formula  symmetry  system  method  remark  result
SnSi3O8  C2  -  RPBE  doubtful: it includes the strain energy of another functional's geometry  formation energy from the elements -2.27 eV per atom
tetragonal Ag3LiCl2Br2  P4mm, tetragonal  -  GFN1-xTB (tight binding)  -  lowest zone-centre optic mode frequency (negative when imaginary) -70.16 cm-1
hexagonal GaMnNd3S7  P6_3, hexagonal  -  PBE  4f levels left out  calculated lowest unoccupied minus highest occupied band energy on the Brillouin-zone sampling grid (can exceed the band gap, 0 if smaller than 0.1 eV) 1.13 eV
tetragonal ordered Sr0.5Ca0.5Zr0.5Ti0.5O3  P-42c, tetragonal  uniaxially strained by +2% along [001]  PET-OMAD-S (machine-learned potential)  -  mean atomic volume 12.5 A^3/atom
rhombohedral AlInO3  R3m, rhombohedral  -  MACE-MPA-0 (machine-learned potential)  without LO-TO splitting  highest optical phonon frequency at Γ 674 cm-1
monoclinic GeSi2N4  Pm, monoclinic  under 6 GPa  HSE06@PBE  -  calculated smallest direct gap 5.650 eV
CoCu  P-6m2  -  PBE  -  mean atomic volume 11.5 A^3/atom
corundum-type In2O3  R-3c  -  LDA  -  lowest zone-centre optic mode frequency (negative when imaginary) 126.5 cm-1
tetragonal ordered PbSe0.25S0.25Te0.5  P4/mmm, tetragonal  -  WC  -  formation energy from the elements -0.46 eV per atom
trigonal PbSi5C6  P3m1, trigonal  biaxially strained by -2.4% in the (0001) plane  PBE  -  a-axis length 3.118 Å; unit cell dimension c 15.98 Å; density 5.179 g/cm³; mean nearest-neighbour distance 1.904 Å; shortest Pb nearest-neighbour distance 2.130 Å; maximum first-shell bond length around lead 2.306 Å
monoclinic ordered CuInS1.5Se0.5  C2, monoclinic  -  PET-MAD-S 1.6+D3(BJ) (machine-learned potential)  -  lowest zone-centre optic mode frequency (negative when imaginary) 58.52 cm-1
cubic SnSi2  Fm-3m, cubic  -  PBEsol  -  mean atomic volume 22.5 A^3/atom
rhombohedral PdCoSi4  R-3m, rhombohedral  -3% [0001] uniaxial strain, lateral dimensions fixed  r2SCAN  doubtful: the average over energy may be far from the value at the Fermi level itself, and can even change the other way  near-Fermi-level density of states (DOS, window half-width ≈ 0.4 eV) 0.194 states/eV per atom
tetragonal ordered CdS0.5Se0.5  P-4m2, tetragonal  +3% equibiaxial strain in (110), other strain components zero  PBE  -  mean nearest-neighbour distance 2.669 Å; shortest S nearest-neighbour distance 2.634 Å; maximum first-shell bond length around sulfur 2.637 Å
tetragonal TaBiPb2O6  P4/mmm, tetragonal  -  MACE-MPA-0 (machine-learned potential)  without LO-TO splitting  highest optical phonon frequency at Γ 759 cm-1
monoclinic InB2N3  C2/m, monoclinic  -  rev-vdW-DF2  -  calculated bandgap 0.00 eV
TiC2O6  C222  -  SevenNet-0 (machine-learned potential)  -  lowest zone-centre optic mode frequency (negative when imaginary) -157.2 cm-1
orthorhombic ordered W0.25Mo0.75S2  Pmm2, orthorhombic  -  PET-OMat-S (machine-learned potential)  doubtful: it includes the strain energy of another functional's geometry  formation energy from the elements -0.86 eV per atom
monoclinic ordered Ta0.5Nb0.5VO5  Pm, monoclinic  +2.4% equibiaxial strain in (100), other strain components zero  HSE06  -  calculated bandgap 3.08 eV
tetragonal PdK2F4  P4/mmm, tetragonal  -  PBEsol  -  incompressibility 24 GPa
cubic GaCo4AuS8  F-43m, cubic  -  PBE  doubtful  total (electronic + ionic) dielectric constant 22.1
tetragonal TaYO4  P-4m2, tetragonal  -  PBE  doubtful  electron effective mass m* 0.70 mₑ
cubic FeBaO3  Pm-3m, cubic  [001]–[110] shear strain: +2.25%  PBE  -  near-Fermi-level density of states (DOS, window half-width ≈ 0.2 eV) 0.229 states/eV per atom; spin polarisation near the Fermi level -15.00 %; largest atomic spin magnetic moment 2.810 μ_B; strain-induced change in total energy 2.154 meV/atom; σ_shear 2.484 GPa
CsRbAgInCl6  F-43m  -  HSE06@PBE  -  calculated bandgap 2.24 eV